## Cu<sub>4</sub>NaS<sub>2</sub>O<sub>2</sub> (space group P3m1, trigonal)
WC results
remark: doubtful: it includes the strain energy of another functional's geometry
energy of mixing from NaCu4S4 and NaCu4O4 in the P-3m1 structure: 66.99 meV/atom